Computed values

According to r2SCAN meta-GGA, CsTi4Ge2Si2Te4 (space group Cmm2) has a bulk modulus K of 43 GPa.

According to DFT (PBEsol), TiTa₂Nb₂N₆ (space group C2/m, no. 12) has a net spin moment of 0.00 μB/atom.

According to DFT (PBEsol), a Ti₃Se₄(213̄0) slab (space group P6₃/m, no. 176) has a work function φ of 4.63 eV.

At the r²SCANh, of the electrons alone, at long wavelengths level, ZnMoN₂ (space group P6₃mc, no. 186) shows a double refraction of 0.630 and an optical index n of 3.491.